TiRuO4(100) (P-421m), d_slab = 7.0 Å; r2SCAN+SOC; E_vac − E_F 6.60 eV